{"compound": "D019 WIr3", "space_group": "P63/mmc", "method": "DFT-r2SCAN", "shear modulus [GPa]": 209, "Young's modulus [GPa]": 531}